Computed values

DFT (PBEsol) predicts that a (100)-oriented surface of Zr$_3$W$_3$N$_4$ in #5 (3.9 Å thick film) has a work function of 3.32 eV.
SG4 predicts that a (100)-oriented surface of RhPt$_2$B in #59 (6.9 Å thick film) has a work function of 4.84 eV.